Computed values

Formula, Space group, Case, Method, Static electronic refractive index (DFT+DMFT)
NiNb2O4(SO3)2, P-1, -, "r2SCAN+DMFT at 600 K with no U on the anions, paramagnetic, at long wavelengths", 2.07
BaMnTeO6, "P312, no. 149", "double counting: following, kelvin: 600, wavelength: 200", "r2SCAN+DMFT at 600 K with no U on the anions, paramagnetic, at long wavelengths", 2.07